Computed values

| crystal | space group | case | theory | result |
|---|---|---|---|---|
| HfZr5Sn2Ge | Amm2 | - | r2SCAN | V/N 21.9 Å³ per atom |
| cubic MgTiIrGa(110) slab | F4̄3m | t_film = 19.7 Å | r2SCAN | surface formation energy 1.77 J/m2 |
| monoclinic Ni₅Cu₃In₄ | P2/m | Al_In center (next to 3 Cu and 7 Ni), sublattice concentration 1/8 | LDA | DOS near EF (about ±0.4 eV) 0.518 states/eV per atom |
| tetragonal Cu₂CrS₄ | I4̄2m | sheet, 3-layer | LDA | calculated direct band gap 0.656 eV |
| Mg3Hf2TiN6 | C2/m | (100) surface, 13.2 Å film | PBEsol | surface formation energy 1.21 J/m2 |
| MgCd3S4 | P-43m | - | PBEsol0 | Debye temperature from elastic wave velocities 246.7 K |
| monoclinic CdHgZn₂Se₄ | Pm | - | PET-MAD-S 1.6 (machine-learned potential) | Voigt–Reuss–Hill shear modulus 20.83 GPa; E_VRH 55.24 GPa; maximum zone-centre phonon frequency ω_max of the modelled cell 215.9 1/cm; energy of mixing ΔE_mix (reference states: HgZnSe₂ and CdZnSe₂, both in space group Pmn21) -0.141 meV/atom; ν_VRH 0.326; vL (polycrystal) 3.632 km/s |
| monoclinic Ta₂WS₅Se | Cm | - | r2SCAN+D3(BJ) | enthalpy of formation -1.12 eV per atom |
| monoclinic VIrO₅ | C2/c | Va_V× center, 28-atom supercell | vdW-DF | DOS near EF (about ±0.4 eV) 0.435 states/eV per atom; electron spin polarization in an energy window around EF 15.28 %; net μ_spin per cell 2.788 Bohr magnetons; max. atomic spin moment ms 0.724 Bohr magnetons |
| LaIr2GeSi | I4mm | (100) surface, 16.5 Å film | PBEsol | surface formation energy 1.79 J/m2 |
| thortveitite (Sc2Si2O7) | C2/m | Re substituting for Sc, 1 in 8 | PBEsol | calculated width of the largest electronic gap close to EF 2.606 eV; calculated gap between the highest occupied and lowest unoccupied levels 0.575 eV |
| trigonal TlMnSbI₆ | P312 | V_I× center, 27-atom supercell | HSE06+SOC | max. atomic spin moment ms 4.554 Bohr magnetons; highest atom-resolved orbital moment mL in absolute value 0.015 Bohr magnetons |
| cubic ScIrCoGa(110) slab | F4̄3m | t_film = 6.4 Å | LDA | DOS near EF (about ±0.2 eV) 0.622 states/eV per atom |
| bcc strontium(111) slab | - | t_film = 13.5 Å | r2SCAN | average nearest-neighbour interatomic distance 4.058 angstrom; distance between the top and bottom atomic planes of the slab 12.39 angstrom; shortest interatomic distance 4.048 angstrom |
| tetragonal SrRu₂Ge₂ | I4/mmm | - | PBEsol | enthalpy of formation -0.49 eV per atom |
| ZrPd4Zn5 | P4/mmm | (110) surface, 6.5 Å film | BEEF-vdW | electron work function 4.61 eV |